ωB97M(2) with measured sublimation enthalpies and rev-vdW-DF2's formation energy of the solid predicts that the reaction NiCp(NO)(g) + Si2H6(g) → NiSi2(s) + 2 C2H2(g) + CO(g) + 2 H2(g) + NH3(g) (remark: the same calculation in ωB97M-V missed its lab check) has an enthalpy change of the reaction at 298 K of 0.53 eV.
ωB97M-V with measured sublimation enthalpies gives the reaction MoH2Cp2(g) + 4/3 (CH3)2NNH2(g) → Mo(s) + 2 cyclo[CH2CH2CH2CHCH](g) + 4/3 CH3NCH2(g) + 2/3 N2(g) (remark: this method missed its lab check) an enthalpy change of the reaction at 298 K of -2.37 eV.
CCSD(T) with measured sublimation enthalpies predicts that the reaction Ir(EtCp)(cod)(g) + 2 chd(g) → Ir(s) + cyclo[C(CHCH3)CHCHCHCH](g) + 10/3 C6H6(g) + 9/2 H2(g) (chd: 1,3-cyclohexadiene, cod: 1,5-cyclooctadiene) has an enthalpy change of the reaction at 298 K of 1.28 eV.
ωB97M(2) with measured sublimation enthalpies gives the reaction RuOF4(g) + (CH3)2NNH2(g) → Ru(s) + CF2O(g) + HCN(g) + 5/2 H2(g) + 1/2 N2(g) + 2 HF(g) (remark: the same calculation in ωB97M-V missed its lab check) an enthalpy change of the reaction at 298 K of -3.23 eV.
CCSD(T) with measured sublimation enthalpies gives the reaction Rh(C2H4)2(acac)(g) + 9/4 HCHO(g) → Rh(s) + 7/2 C2H4(g) + 17/4 CO(g) + 11/4 H2(g) (acac: acetylacetonate) an enthalpy change of the reaction at 298 K of 2.11 eV.